Relaxed structures from a DFT study of Cd on Zn's site at the Te core of the 30° Shockley partial in ZnTe (F-43m)

They can include metastable forms and reference structures, such as a clean host or a free molecule. Learned potentials proposed many of the starting structures, and made any amorphous part.

The defect in the dipole's cell (CdTe288Zn287, charge +2), relaxed in r2SCAN:
576
Lattice="23.1802 -21.2111 1.0321 21.8721 21.2111 -1.1864 0 0 17.2967" pbc="T T T"
Te 11.887 10.14 -0.54
Zn 29.398 11.072 -0.542
Te 29.385 13.707 -0.514
Te 16.957 6.612 -0.365
Zn 26.94 7.53 -0.412
Te 19.425 10.141 -0.374
Te 26.917 10.167 -0.438
Zn 14.398 11.009 -0.435
Zn 21.921 11.026 -0.375
Te 14.417 13.673 -0.435
Te 21.928 13.676 -0.359
Zn 16.929 14.542 -0.363
Zn 24.424 14.568 -0.397
Zn 24.535 3.983 -0.256
Te 24.466 6.624 -0.343
Zn 19.455 7.49 -0.335
Te 24.47 17.217 -0.334
Zn 19.497 18.095 -0.268
Te 22.065 3.084 -0.224
Zn 22.25 0.444 -0.056
Zn 29.679 0.506 -0.062
Te 27.25 -0.454 -0.042
Te 19.78 -0.447 -0.033
Zn 14.804 0.449 -0.012
Te 24.946 -3.977 0.131
Zn 19.917 -3.091 0.115
Te 12.359 -0.528 0.136
Te 17.435 -3.976 0.174
Zn 27.439 -3.106 0.162
Te 15.011 -7.505 0.349
Te 30.059 -7.494 0.301
Te 32.583 -3.915 0.287
Zn 12.448 -3.168 0.301
Zn 32.566 -6.608 0.387
Zn 9.983 -6.571 0.534
Te 9.929 -3.909 0.546
Te 40.162 -4.011 0.741
Zn 35.121 -3.138 0.652
Zn 5.098 -3.102 0.783
Te 42.812 -0.459 0.906
Te 5.311 -0.446 0.853
Te 35.363 -0.448 0.94
Zn 2.812 0.456 0.983
Zn 40.352 0.459 0.956
Te 40.556 3.1 1.174
Zn 5.534 3.971 1.276
Zn 35.695 4.104 1.327
Te 35.683 6.714 1.397
Zn 33.174 0.736 1.543
Zn 8.099 7.505 1.543
Te 33.187 3.294 1.595
Zn 30.661 7.593 1.602
Te 30.654 10.216 1.606
Te 10.719 3.041 1.657
Te 13.172 6.605 1.708
Te 28.203 6.655 1.745
Te 15.661 10.137 1.736
Zn 25.66 11.042 1.733
Zn 28.147 14.577 1.673
Zn 13.222 3.95 1.789
Zn 28.237 4.023 1.825
Te 20.717 6.614 1.836
Zn 15.68 7.48 1.782
Zn 23.203 7.503 1.817
Te 23.173 10.148 1.784
Zn 18.166 11.014 1.784
Te 18.18 13.669 1.797
Te 25.659 13.684 1.756
Zn 20.684 14.556 1.809
Zn 23.242 18.114 1.848
Te 18.309 3.083 1.912
Te 25.794 3.089 1.916
Zn 20.795 3.969 1.924
Te 20.738 17.207 1.877
Te 23.514 -0.451 2.121
Te 30.977 -0.44 2.127
Zn 18.513 0.442 2.11
Zn 25.977 0.451 2.098
Te 16.042 -0.449 2.167
Zn 11.102 0.439 2.205
Te 26.185 -18.109 2.273
Zn 21.189 -17.205 2.31
Te 21.18 -3.975 2.285
Zn 16.165 -3.093 2.324
Zn 23.667 -3.097 2.276
Te 21.256 -14.562 2.388
Te 28.767 -14.583 2.412
Zn 23.76 -13.676 2.38
Te 23.781 -11.028 2.401
Zn 26.287 -10.158 2.429
Zn 18.79 -10.136 2.43
Te 18.756 -7.496 2.408
Te 26.277 -7.502 2.391
Zn 21.248 -6.62 2.367
Zn 28.78 -6.639 2.449
Te 28.739 -3.972 2.35
Zn 31.245 -3.118 2.398
Zn 16.313 -13.641 2.471
Te 16.294 -11.012 2.504
Te 31.303 -11.046 2.537
Zn 13.749 -6.636 2.516
Te 13.693 -4.005 2.464
Zn 33.813 -10.177 2.637
Zn 11.272 -10.11 2.65
Te 33.825 -7.5 2.575
Te 11.244 -7.474 2.671
Zn 36.344 -6.664 2.754
Te 36.394 -3.992 2.817
Te 6.293 -3.995 2.931
Zn 8.768 -3.074 2.85
Zn 38.929 -3.125 2.908
Te 39.092 -0.462 3.101
Te 1.529 -0.441 3.137
Zn 6.437 0.519 3.096
Zn 36.663 0.508 3.125
Zn 44.104 0.457 3.056
Te 8.839 -0.464 3.203
Zn 39.359 4.018 3.35
Te 6.782 3.13 3.46
Te 36.855 3.128 3.458
Zn 34.429 7.595 3.572
Zn 9.352 3.96 3.722
Te 9.359 6.613 3.717
Te 31.93 6.74 3.747
Zn 31.892 4.136 3.774
Te 11.887 10.134 3.785
Zn 29.392 11.069 3.785
Te 29.388 13.697 3.817
Zn 11.884 7.461 3.852
Zn 26.937 7.527 3.912
Te 26.912 10.163 3.887
Zn 14.396 11.004 3.89
Zn 21.915 11.023 3.948
Te 14.418 13.669 3.889
Zn 24.415 14.566 3.93
Te 14.529 3.069 3.986
Te 29.498 3.126 3.992
Te 16.947 6.608 3.961
Te 24.463 6.622 3.981
Zn 19.445 7.488 3.99
Te 19.419 10.137 3.95
Te 21.921 13.671 3.966
Zn 16.93 14.541 3.96
Te 24.453 17.212 3.997
Zn 19.505 18.098 4.049
Te 22.062 3.082 4.1
Zn 17.025 3.96 4.055
Zn 24.531 3.981 4.068
Te 27.251 -0.454 4.278
Te 19.775 -0.45 4.283
Zn 14.815 0.449 4.341
Zn 22.246 0.441 4.264
Zn 29.68 0.507 4.26
Zn 24.937 -17.215 4.448
Zn 19.908 -3.093 4.433
Te 12.366 -0.469 4.41
Te 22.421 -18.108 4.455
Te 25.006 -14.567 4.533
Te 22.509 -7.501 4.532
Zn 25.006 -6.631 4.542
Te 17.426 -3.978 4.486
Te 24.946 -3.978 4.452
Zn 27.439 -3.106 4.485
Te 17.527 -14.557 4.616
Zn 20.027 -13.669 4.558
Zn 27.521 -13.699 4.579
Te 20.032 -11.027 4.584
Te 27.544 -11.04 4.597
Zn 22.531 -10.148 4.562
Te 30.059 -7.499 4.632
Zn 17.493 -6.618 4.567
Te 32.582 -3.917 4.612
Zn 12.445 -3.097 4.633
Zn 30.054 -10.171 4.694
Zn 15.039 -10.138 4.674
Te 15.006 -7.508 4.665
Zn 32.565 -6.61 4.714
Te 12.535 -10.991 4.791
Zn 10.013 -6.646 4.885
Te 9.993 -4.024 4.955
Zn 35.119 -3.138 4.976
Te 40.168 -4.012 5.063
Zn 5.072 -3.088 5.117
Te 42.838 -0.455 5.207
Te 5.185 -0.438 5.229
Te 35.36 -0.449 5.261
Zn 2.732 0.467 5.339
Zn 40.371 0.457 5.27
Te 40.56 3.1 5.495
Zn 10.086 0.335 5.568
Zn 5.516 3.986 5.631
Zn 35.694 4.101 5.644
Te 35.682 6.711 5.707
Zn 33.17 0.734 5.863
Te 10.593 2.983 5.873
Te 33.186 3.292 5.916
Zn 8.114 7.458 5.888
Zn 30.661 7.584 5.926
Te 30.656 10.204 5.928
Te 13.135 6.531 6.029
Zn 28.135 14.564 5.995
Zn 13.155 3.842 6.102
Zn 28.237 4.019 6.148
Te 28.201 6.65 6.068
Zn 15.641 7.441 6.107
Zn 23.197 7.497 6.141
Te 15.644 10.107 6.06
Te 23.165 10.14 6.108
Zn 18.148 10.996 6.108
Zn 25.652 11.032 6.057
Te 18.169 13.654 6.122
Te 25.648 13.672 6.08
Zn 20.671 14.546 6.133
Te 18.305 3.076 6.236
Te 25.794 3.086 6.238
Zn 20.789 3.964 6.248
Te 20.711 6.609 6.158
Te 20.722 17.199 6.203
Zn 23.224 18.105 6.174
Te 23.519 -0.454 6.437
Zn 18.518 0.436 6.433
Zn 25.981 0.449 6.419
Te 16.06 -0.46 6.498
Te 30.975 -0.44 6.45
Te 26.164 -18.102 6.612
Zn 21.194 -17.208 6.628
Te 21.181 -3.977 6.601
Zn 16.164 -3.102 6.645
Zn 23.667 -3.099 6.596
Te 21.257 -14.564 6.71
Zn 23.763 -13.681 6.699
Te 23.78 -11.031 6.724
Zn 18.789 -10.138 6.749
Te 18.756 -7.499 6.724
Te 26.274 -7.504 6.715
Zn 21.247 -6.621 6.687
Te 28.737 -3.97 6.675
Zn 31.244 -3.118 6.723
Te 28.763 -14.575 6.755
Zn 16.313 -13.647 6.79
Te 16.295 -11.02 6.818
Zn 26.285 -10.161 6.752
Zn 13.754 -6.627 6.834
Zn 28.776 -6.637 6.774
Te 13.698 -4.002 6.787
Te 31.307 -11.078 6.871
Te 33.823 -7.508 6.899
Zn 33.809 -10.187 6.962
Zn 11.283 -10.146 6.98
Te 11.269 -7.523 7.018
Zn 36.342 -6.668 7.076
Te 36.392 -3.996 7.139
Zn 8.747 -3.079 7.137
Zn 38.926 -3.125 7.227
Te 6.276 -4.017 7.252
Te 39.091 -0.461 7.411
Zn 6.455 0.406 7.407
Zn 36.662 0.511 7.442
Zn 44.072 0.458 7.392
Te 1.485 -0.449 7.488
Te 8.832 -0.535 7.657
Zn 39.357 4.02 7.671
Te 6.75 3.055 7.794
Te 36.852 3.132 7.781
Zn 34.436 7.563 7.894
Zn 9.323 3.8 8.025
Zn 31.891 4.126 8.098
Te 9.367 6.503 8.059
Te 31.93 6.729 8.07
Te 11.878 10.107 8.106
Zn 29.392 11.051 8.105
Te 29.385 13.677 8.135
Zn 11.869 7.429 8.166
Zn 26.936 7.519 8.234
Te 26.91 10.153 8.209
Zn 14.386 10.989 8.21
Te 14.409 13.656 8.211
Zn 24.405 14.556 8.25
Te 14.497 3.012 8.305
Te 29.496 3.12 8.316
Te 16.934 6.587 8.28
Te 24.462 6.618 8.303
Zn 19.432 7.474 8.31
Te 19.409 10.126 8.273
Zn 21.906 11.014 8.271
Te 21.911 13.663 8.289
Zn 16.92 14.532 8.282
Te 24.438 17.203 8.324
Te 22.066 3.08 8.421
Zn 16.984 3.932 8.365
Zn 24.534 3.979 8.391
Zn 19.485 18.092 8.371
Te 12.315 -0.547 8.615
Te 19.803 -0.454 8.595
Te 27.247 -0.456 8.605
Zn 22.265 0.441 8.584
Zn 29.677 0.503 8.586
Zn 14.732 0.35 8.655
Te 22.407 -18.107 8.785
Zn 24.92 -17.21 8.777
Te 17.444 -3.988 8.803
Te 24.943 -3.979 8.777
Zn 19.92 -3.097 8.755
Zn 27.436 -3.107 8.81
Te 17.524 -14.555 8.94
Te 24.998 -14.562 8.862
Zn 20.024 -13.668 8.879
Zn 27.512 -13.691 8.911
Te 20.028 -11.025 8.908
Te 27.54 -11.034 8.925
Zn 22.527 -10.148 8.884
Te 22.504 -7.5 8.856
Zn 17.504 -6.626 8.89
Zn 25.002 -6.632 8.866
Te 32.582 -3.916 8.935
Zn 15.047 -10.155 8.992
Zn 30.053 -10.17 9.01
Te 15.022 -7.527 8.973
Te 30.058 -7.499 8.953
Zn 32.564 -6.61 9.035
Zn 12.485 -3.095 8.995
Te 12.551 -11.031 9.11
Zn 10.011 -6.672 9.206
Te 10.006 -4.055 9.252
Zn 35.12 -3.137 9.299
Te 40.153 -4.019 9.386
Zn 5.061 -3.112 9.432
Te 42.798 -0.46 9.529
Te 5.162 -0.458 9.573
Te 35.365 -0.448 9.585
Zn 40.341 0.459 9.592
Zn 2.709 0.465 9.674
Te 40.549 3.101 9.821
Zn 5.507 3.971 9.942
Zn 35.695 4.101 9.973
Te 35.68 6.71 10.044
Zn 33.174 0.732 10.189
Te 33.186 3.29 10.242
Zn 8.108 7.457 10.178
Zn 30.659 7.569 10.249
Te 10.681 2.944 10.287
Te 30.655 10.187 10.25
Zn 28.126 14.519 10.31
Zn 13.193 3.891 10.419
Te 13.154 6.558 10.352
Te 28.198 6.642 10.392
Zn 15.66 7.454 10.428
Te 15.648 10.115 10.383
Te 23.16 10.134 10.43
Zn 18.151 10.998 10.431
Zn 25.648 11.017 10.378
Te 18.165 13.655 10.445
Te 25.636 13.655 10.401
Te 18.308 3.076 10.545
Zn 28.236 4.013 10.473
Te 20.711 6.608 10.478
Zn 23.197 7.492 10.462
Zn 20.666 14.543 10.455
Te 20.705 17.195 10.525
Zn 23.2 18.101 10.492
Te 25.792 3.083 10.563
Zn 20.791 3.964 10.565
Zn 18.567 0.442 10.742
Zn 25.977 0.447 10.747
Te 16.125 -0.477 10.773
Te 23.515 -0.453 10.77
Te 30.976 -0.441 10.775
Zn 11.233 0.365 10.778
Te 26.152 -18.105 10.94
Te 21.18 -3.976 10.931
Zn 23.666 -3.099 10.923
Zn 21.181 -17.202 10.954
Te 21.251 -14.56 11.035
Zn 23.755 -13.674 11.024
Te 23.776 -11.026 11.049
Te 26.273 -7.502 11.04
Zn 21.246 -6.621 11.015
Te 28.737 -3.972 10.999
Zn 16.207 -3.113 10.971
Zn 31.243 -3.119 11.046
Te 28.759 -14.588 11.077
Zn 16.311 -13.645 11.118
Zn 26.282 -10.158 11.079
Zn 18.787 -10.137 11.077
Te 18.754 -7.498 11.056
Zn 28.777 -6.639 11.097
Te 13.759 -4.071 11.085
Te 31.306 -11.081 11.183
Te 16.291 -11.016 11.152
Te 33.822 -7.511 11.22
Zn 13.781 -6.693 11.154
Zn 11.293 -10.204 11.292
Zn 33.808 -10.19 11.277
Te 11.295 -7.589 11.308
Zn 36.34 -6.669 11.398
Zn 8.751 -3.292 11.442
Te 36.39 -3.997 11.464
Te 6.245 -4.058 11.576
Zn 38.924 -3.126 11.554
Te 39.09 -0.462 11.746
Zn 44.021 0.465 11.706
Te 1.422 -0.451 11.795
Zn 6.294 0.463 11.769
Zn 36.662 0.509 11.773
Te 8.716 -0.644 11.968
Zn 39.354 4.02 11.999
Te 6.779 3.065 12.113
Te 36.85 3.129 12.11
Zn 34.433 7.576 12.231
Zn 9.357 3.894 12.338
Zn 31.893 4.128 12.425
Te 9.364 6.564 12.369
Te 31.93 6.732 12.399
Te 11.883 10.128 12.428
Zn 29.388 11.032 12.428
Zn 11.883 7.455 12.485
Te 26.906 10.146 12.533
Zn 14.393 11.001 12.533
Te 14.413 13.667 12.535
Te 29.385 13.658 12.453
Te 14.542 3.059 12.628
Te 29.497 3.122 12.642
Te 16.953 6.605 12.604
Te 24.459 6.615 12.627
Zn 19.45 7.484 12.633
Zn 26.934 7.513 12.559
Te 19.416 10.133 12.597
Zn 21.911 11.014 12.595
Te 21.907 13.661 12.612
Zn 16.925 14.539 12.608
Zn 24.399 14.544 12.571
Te 24.412 17.191 12.639
Te 22.062 3.08 12.744
Zn 17.035 3.956 12.688
Zn 24.531 3.976 12.715
Zn 19.491 18.097 12.703
Te 12.518 -0.573 12.894
Te 27.248 -0.454 12.931
Te 19.787 -0.449 12.939
Zn 14.922 0.437 12.906
Zn 22.255 0.441 12.918
Zn 29.679 0.504 12.91
Te 22.397 -18.104 13.109
Zn 24.911 -17.202 13.1
Te 17.446 -3.984 13.148
Te 24.943 -3.976 13.102
Zn 19.924 -3.092 13.087
Zn 27.437 -3.106 13.134
Te 24.995 -14.558 13.185
Zn 20.022 -13.667 13.207
Zn 27.514 -13.698 13.234
Te 20.028 -11.025 13.235
Te 27.542 -11.04 13.248
Zn 22.526 -10.146 13.211
Te 22.505 -7.499 13.183
Zn 17.504 -6.625 13.224
Zn 25.002 -6.628 13.191
Zn 12.517 -3.2 13.23
Te 17.523 -14.555 13.268
Zn 15.043 -10.153 13.331
Zn 30.056 -10.181 13.33
Te 15.019 -7.523 13.326
Te 30.059 -7.506 13.275
Te 32.581 -3.919 13.259
Zn 32.564 -6.613 13.358
Te 12.542 -11.015 13.461
Zn 10.041 -6.811 13.491
Te 10.079 -4.196 13.493
Zn 35.119 -3.139 13.624
Te 40.157 -4.014 13.713
Zn 5.022 -3.133 13.745
Te 5 -0.466 13.858
Te 42.812 -0.456 13.876
Te 35.362 -0.449 13.912
Zn 40.351 0.457 13.928
Zn 2.579 0.5 13.98
Te 40.55 3.1 14.147
Zn 5.53 3.964 14.274
Zn 35.695 4.102 14.3
Te 35.682 6.712 14.372
Zn 33.173 0.734 14.515
Zn 8.111 7.458 14.52
Te 10.726 3.203 14.589
Te 33.187 3.292 14.569
Zn 30.661 7.581 14.577
Te 30.656 10.202 14.581
Zn 28.131 14.533 14.627
Zn 13.276 3.988 14.748
Te 13.19 6.633 14.677
Te 28.201 6.649 14.719
Te 15.665 10.147 14.708
Zn 25.654 11.024 14.703
Te 25.643 13.665 14.721
Te 8.7 -0.678 14.841
Zn 28.236 4.019 14.798
Te 20.716 6.612 14.806
Zn 15.698 7.496 14.753
Zn 23.202 7.497 14.789
Te 23.166 10.14 14.755
Zn 18.17 11.017 14.757
Te 18.177 13.67 14.771
Zn 20.679 14.552 14.784
Zn 23.221 18.103 14.827
Te 18.313 3.082 14.88
Te 25.793 3.087 14.888
Zn 20.798 3.967 14.894
Te 20.722 17.203 14.854
Te 16.06 -0.452 15.139
Te 23.515 -0.452 15.097
Te 30.976 -0.44 15.1
Zn 18.53 0.445 15.087
Zn 25.979 0.45 15.073
Cd 11.267 0.517 15.108
Te 26.154 -18.093 15.259
Zn 21.18 -17.202 15.282
Zn 21.249 -6.619 15.342
Te 21.183 -3.974 15.261
Te 28.737 -3.971 15.321
Zn 16.192 -3.095 15.302
Zn 23.669 -3.097 15.25
Te 21.251 -14.56 15.361
Te 28.763 -14.595 15.403
Zn 23.755 -13.676 15.351
Zn 16.313 -13.645 15.446
Te 23.777 -11.027 15.373
Zn 26.282 -10.156 15.399
Zn 18.79 -10.137 15.404
Te 18.757 -7.498 15.385
Te 26.274 -7.5 15.362
Zn 28.777 -6.637 15.417
Te 13.718 -4.007 15.433
Zn 31.244 -3.119 15.37
Te 31.307 -11.079 15.511
Te 16.295 -11.017 15.482
Te 33.823 -7.506 15.545
Zn 13.758 -6.646 15.488
Zn 11.285 -10.155 15.647
Zn 33.809 -10.185 15.604
Zn 8.762 -3.281 15.567
Te 11.269 -7.526 15.689
Zn 36.342 -6.667 15.724
Te 36.391 -3.995 15.789
Te 6.26 -4.038 15.867
Zn 38.925 -3.125 15.88
Zn 6.383 0.479 15.896
Te 39.09 -0.462 16.074
Zn 36.661 0.509 16.098
Zn 44.054 0.462 16.059
Te 1.464 -0.451 16.161
Zn 39.356 4.019 16.325
Te 6.842 3.049 16.422
Te 36.852 3.13 16.435
Zn 34.433 7.582 16.555
Zn 9.407 3.911 16.74
Zn 31.892 4.133 16.75
Te 9.371 6.582 16.719
Te 31.931 6.737 16.724
Zn 11.889 7.47 16.821
Te 14.533 3.078 16.962
Te 29.497 3.125 16.967
Zn 17.035 3.961 17.022
Te 22.406 -18.104 17.432
Zn 24.919 -17.205 17.429
Te 24.997 -14.56 17.51
Zn 20.025 -13.668 17.533
Zn 22.53 -10.147 17.536
Te 22.508 -7.499 17.507
Zn 17.499 -6.618 17.546
Zn 25.006 -6.63 17.515
Te 17.526 -14.556 17.593
Zn 27.511 -13.688 17.554
Te 20.031 -11.026 17.561
Te 27.542 -11.033 17.567
Zn 30.052 -10.164 17.65
Zn 15.043 -10.138 17.652
Te 12.545 -11.007 17.787
